Calculated properties

| compound | space group | case | functional | remark | result |
|---|---|---|---|---|---|
| rhombohedral YOF | R-3m | Se on O's site | DD-RSH-CAM | - | distance from the Se atom to its nearest neighbour, Y (charge -1) 2.59 Å; displacement of the Se atom from the lattice site (charge -1) 0.49 Å; distance from the Se atom to its nearest neighbour, Y (charge -2) 2.60 Å; displacement of the Se atom from the lattice site (charge -2) 0.50 Å; distance from the Se atom to its nearest neighbour, Y (charge -3) 2.62 Å; displacement of the Se atom from the lattice site (charge -3) 0.51 Å |
| the gas-phase oxidative addition Cu(acac) + CH3OH → CuH(CH3O)(acac) | - | acac: acetylacetonate | transition-state theory with Eckart tunneling on r2SCAN-D4//ωB97X-D3(BJ) | the same calculation in ωB97M-V missed its lab check on rates; may be far slower at low pressure | log10 of the rate constant in cm³ molecule⁻¹ s⁻¹ (100 °C, high-pressure limit) -18.5; log10 of the rate constant in cm³ molecule⁻¹ s⁻¹ (200 °C, high-pressure limit) -17.7; log10 of the rate constant in cm³ molecule⁻¹ s⁻¹ (300 °C, high-pressure limit) -17.2; log10 of the rate constant in cm³ molecule⁻¹ s⁻¹ (400 °C, high-pressure limit) -16.8 |
| BN | F-43m | interstitial N, net spin 1 μB at charge 0 and 0 μB at charge -1 | DD-r2SCAN | such barriers missed their lab check, and real ones can be far lower | classical capture barrier from the configuration-coordinate curves (electron capture at charge 0) 1.65 eV; Marcus capture barrier (electron capture at charge 0) 1.87 eV |
| amorphous Ga-Zn oxide (Ga:Zn = 1:2) | - | O atom (bonded to 4 Zn; 3.39 Å from the defect) at an O vacancy with one H 4.0 Å away (charge -1; as H on metal; the missing O was bonded to 1 Ga and 2 Zn; the metals nearest to the vacant site are Zn at 1.4 Å, Zn at 1.7 Å, Ga at 2.1 Å, Ga at 3.1 Å and Zn at 3.2 Å) | LAK on r2SCAN geometries | such values missed their lab check; a learned potential made the glass; metals trap two of the electrons, and in HSE06 such forms are almost never as stable as charge +1 | quadrupole coupling C_Q of ¹⁷O 2.54 MHz |
| surface step HfBr* + H* → Hf* + HBr* on the Hf/N-terminated HfN(100) surface | - | - | harmonic transition-state theory on optB88-vdW//rev-vdW-DF2 | the same calculation in rev-vdW-DF2 missed its lab check on barriers; freeing the products takes more than this barrier; probably too high; only an estimate, as no saddle converged; a reactant or product has no intact minimum | log10 of the forward rate constant in s⁻¹ (200 °C, per site at unit coverages) -20.9; log10 of the forward rate constant in s⁻¹ (300 °C, per site at unit coverages) -14.7; log10 of the forward rate constant in s⁻¹ (400 °C, per site at unit coverages) -10.3 |
| ZrO$_2$:Ti (Pca2₁, Ti on 12.5% of cation sites) | - | film orientation (111), biaxial strain 0%, one Zr$_{28}$Ti$_4$O$_{64}$ SQS, switching path: uniform, polar ↔ spacer layer swap | DFT (LDA) | the same calculation in r2SCAN+rVV10 missed its lab check; real films switch at far lower fields | intrinsic coercive field from the path's steepest slope (forward) 10.0 MV/cm; intrinsic coercive field from the path's steepest slope (backward) 9.1 MV/cm |
| Rh | Fm-3m | cleavage through a sheet of Y on Rh sites in the (111) plane, 4.0 Y per nm² or 1 per 4 primitive cells of the plane, neutral cell, cut between atomic planes 2.19 Å apart | r2SCAN+rVV10 on r2SCAN geometries | the same calculation in r2SCAN missed its lab check; r2SCAN probably overstates the clean faces' magnetism | change in the relaxed work of separation per Y atom (its segregation energy from the crystal to the new surface, negative if it embrittles) -1.46 eV; relative change in the relaxed work of separation (from the pure crystal's) -17.6 % |
| amorphous In-Ga-Zn oxide (In:Ga:Zn = 1:4:1) | - | O atom (bonded to 1 In, 1 Ga and 1 Zn; 3.21 Å from the defect) at an O vacancy holding two H (charge +2; as one H on metal and a hydroxyl; the missing O was bonded to 1 In, 1 Ga and 2 Zn; nearest metals Zn at 1.9 Å, Zn at 2.0 Å, Ga at 2.2 Å, In at 2.4 Å and Ga at 3.5 Å) | HSE06 on r2SCAN geometries | such values missed their lab check; a learned potential made the glass; the structure isn't a minimum in HSE06 | quadrupole coupling C_Q of ¹⁷O 4.63 MHz |
| reactant complex (RC) for the ligand-exchange reaction MoBr$_4$ + SiH$_2$Cl$_2$ → MoHBr$_3$ + SiHBrCl$_2$ in the gas phase | - | triplet multiplicity | r2SCAN-D4//ωB97X-D3(BJ) | not checked against measurements | enthalpy at 298 K relative to the separated reactants -2.2 kJ/mol |
| reaction Ru(dmbd)(CO)3* + O* → Ru(CH3C(CH2)C(CH2)CH2)(CO)3* + OH* on Ru(10-15) | - | dmbd: 2,3-dimethylbutadiene | rev-vdW-DF2 | this method missed its lab check | activation barrier from the separately adsorbed reactants 1.64 eV |
| am-Ta$_2$O$_5$ with a surface OH concentration of 4.7 per nm² | - | Ta atom (in C6H18N3Ta; bonded to 3 N, and to 2 O of the surface) of the adsorbed product of the step O-H* + O-Ta(NMe2)4* → (O)2Ta(NMe2)3* + HNMe2 (earlier: Ta(NMe2)5 binds at O-H and loses NMe2 as HNMe2), coverage 0.79 × 10¹⁴ cm⁻² | r2SCAN ΔSCF on r2SCAN+rVV10 geometries | its lab check passed, but had no case like this; one small patch, and a learned potential made the glass; the surface is metastable, as it has a lower form; the product may have lower forms; less sure for a transition metal in a compound | core-level Ta 4f7/2 binding-energy shift (relative to the substrate's own line) -0.80 eV; initial-state part of the Ta 4f7/2 shift (relative to the substrate's own line) -0.76 eV; final-state (screening) part of the Ta 4f7/2 shift (relative to the substrate's own line) -0.04 eV |
| gaseous GeEt | - | name: ethylgermanium | binary-encounter-Bethe (BEB) theory on G0W0 levels//ωB97X-D3(BJ) | not checked against measurements | electron energy at the peak of the ionization cross section 60 eV |